Computed values

| Crystal | Case | Theory | Remark | Log10 of the uptake rate on TiN(100) over that on Si3N4 (250 °C) | Log10 of the uptake rate on TiN(100) over that on Si3N4 (350 °C) |
|---|---|---|---|---|---|
| clean TiN(100) vs. amorphous Si3N4 (4.3 NH2/nm², 4.3 NH/nm²) | initial uptake of (1-ethyl-1,4-cyclohexadiene)(ethylbenzene)ruthenium after the inhibitor butanethiol (100 Pa; a layer with a one-molecule gap in each cell wherever it stays), precursor at 10 Pa | transition-state theory on r²SCAN+rVV10 (no better than guessing on published processes) | this method missed its lab check on sticking probabilities; first steps on ideal surfaces, not a film's selectivity; one patch of a glass that a learned potential made; the slab has a lower form; this approach missed its lab check on selectivity; uptake on Si3N4 is rough; uptake on TiN(100) may be too low | -25.8 | -22.1 |